* zinc-blende SiGe (F-43m): GGA-PBE volume per atom 22.1 Å3/atom
* tetragonal Pb2ZrTiO6 (P4mm): MACE-MPA-0 (machine-learned potential) volume per atom 14.7 Å3/atom
* rhombohedral Zn2SeTe (R3m): GGA-PBEsol volume per atom 25.2 Å3/atom
* rhombohedral MgSiN2 (R3m): PET-OMat-S+D3(BJ) (machine-learned potential) volume per atom 10.8 Å3/atom
* monoclinic TaNbMo2As8 (Cm): GGA-PBEsol volume per atom 17.2 Å3/atom
* Sn3GeSi2N8 (Pm): GGA-PBE volume per atom 14.0 Å3/atom
* CsSrBr3 (Cm): GGA-PBEsol volume per atom 41.5 Å3/atom
* Sr2ZrPbO6 (Fm-3m): GGA-PBEsol volume per atom 14.6 Å3/atom
* orthorhombic IrMoO5 (Amm2): PET-OMAD-S (machine-learned potential) volume per atom 12.9 Å3/atom
* cubic Si4Ge3C (P-43m): GGA-PBEsol volume per atom 17.9 Å3/atom
* tetragonal RuPd (P4/mmm): LAK volume per atom 15.1 Å3/atom
* beta-Nb2N (P-31m): GGA-PBE volume per atom 13.8 Å3/atom